First-principles data

| Compound | Space group | System | Theory | Mean outward displacement of first-shell atoms from the defect site [angstrom] | Maximum change in position of a host atom [angstrom] |
|---|---|---|---|---|---|
| trigonal GaAlNAs | P3m1 | neutral gallium vacancy defect, 36-atom cell | DFT (PBE) | 0.525 | 0.528 |